compound, symmetry, system, functional, remark, formation enthalpy [eV]
ordered Hf0.25Zr0.5Ti0.25O2, No. 6, "neutral O vacancy (site 5 of 8), 24-atom cell, chemical potentials of the pure elements", r2SCAN, doubtful: it includes the strain energy of another functional's geometry, 5.08
CNNbZr, No. 123, "neutral C vacancy, 32-atom cell, chemical potentials of the pure elements", MACE-MPA-0 (machine-learned potential), -, 1.00